{"formula": "Ni2NaF6", "sg": "#102", "xc": "PBE+U", "heat of formation [eV atom⁻¹]": -2.3}
{"formula": "InScO3", "sg": "C2/m", "xc": "DFT-PBEsol", "hole effective mass mh* harmonically averaged over directions [m0]": 2.622}
{"formula": "SnHg2Br6", "case": "two-dimensional (2D) nanosheet", "xc": "DFT-PBE", "average nearest-neighbor distance ⟨dNN⟩ [Å]": 2.874, "out-of-plane distance between the outermost atoms [Å]": 3.287, "a-axis lattice constant [Å]": 4.220, "lattice parameter b [Å]": 21.99, "mean distance between the mercury site and the 6 closest atoms [Å]": 2.880}
{"formula": "Sn4Ge4Se7Te", "sg": "#6", "case": "under uniaxial strain of +2% in the [100] direction", "xc": "HSE06@PBE", "computed Eg [eV]": 1.1}